DFT results

PBEsol predicts that Zn4SnSiO8 in I-4 has a lowest optical phonon at the zone centre (negative if imaginary) of 78.25 cm⁻¹.
r²SCAN predicts that HfO4Sn in R-3m, rhombohedral (remark: doubtful: it includes the strain energy of another functional's geometry) has a formation energy of -2.7 eV per atom.
PBEsol gives NbWGeSi3 in Amm2 a volume of 14 Å³ per atom.
LDA gives CdNi4O8Zn in F-43m, cubic a magnetic moment of 0.3 μB per atom.
r²SCAN+rVV10 predicts that CuAlNBr in R3m has a density of states within about 0.2 eV of the Fermi level of 0.353 states/eV per atom and a mean Fermi velocity of 3.318 10⁵ m/s.
PBEsol+D3(BJ) predicts that AlAs3Ga5P3 in Pm, monoclinic (+1.2% biaxial strain in the (010) plane) has a calculated band gap of 0.7 eV.
PBEsol gives CaCoF4 in Cmmm, orthorhombic a volume of 13 Å³ per atom.
PET-OMat-S (machine-learned potential) gives ScGa3Al2N6 in Cm (remark: without LO-TO splitting) a highest zone-center phonon of 738 cm⁻¹.